formula  symmetry  system  measured  method  remark  surface formation energy [J m⁻²]
LuNi2B2C  I4/mmm  (100) surface, 7.0 Å film  -  r2SCAN  doubtful: it includes the strain energy of another functional's geometry  2.5
IrInBi (1 1 0) surface  F-43m, #216  film thickness 11.4 Å  -  r2SCAN  doubtful: it includes the strain energy of another functional's geometry  0.8
rock-salt SiC  Fm-3m  (001) surface, 12.2 Å film  SiC (phase not stated): mean surface energy = 2.8 J/m² (ceramic)  PET-OMat-S (machine-learned potential)  -  1.2
HfMoN2 (11-20) surface  P-6m2, #187  film thickness 8.9 Å  -  PBE  doubtful: it includes the strain energy of another functional's geometry  1.3
B20 NiSi (0 0 1) surface  -  film thickness 8.9 Å  -  r2SCAN  doubtful: it includes the strain energy of another functional's geometry  0.9
InAl2Sb3 (1 0 0) surface  Imm2, #44  film thickness 4.4 Å  -  PET-OMat-S (machine-learned potential)  -  0.4
ordered W0.6Mo0.4Si2 (0 0 1) surface  C2/m, #12  film thickness 14.8 Å  -  LDA (VWN)  doubtful: it includes the strain energy of another functional's geometry  2.5
InGa2PAs2 (1 0 0) surface  I-4m2, #119  film thickness 4.0 Å  -  PBEsol  -  0.5